Computed values

Q: What does PBEsol+DMFT give for a neutral vacant yttrium site (VY) in Cu3O4Y (space group Pm-3n) (calculated in a cell of 32 atoms)?
A: The largest persistent d-electron local moment in the paramagnet is 0.662 μB and the instantaneous d-shell moment (maximum over sites) is 0.879 μB.